Calculated properties

* amorphous InGaZnO_x (In/Ga/Zn molar ratio 1/3/6), In atom (bonded to 5 O; 3.45 Å from the defect) at an O vacancy holding one H (charge +1; as H on metal; the missing O was bonded to 1 In, 1 Ga and 1 Zn; nearest metals Ga at 2.0 Å, Zn at 2.3 Å, In at 2.7 Å, Zn at 3.3 Å and Zn at 3.5 Å): LAK on r²SCAN geometries (remark: such values missed their lab check, which had only other elements; a learned potential made the glass; includes a lasting rearrangement of the glass) C_Q(¹¹⁵In) 226 MHz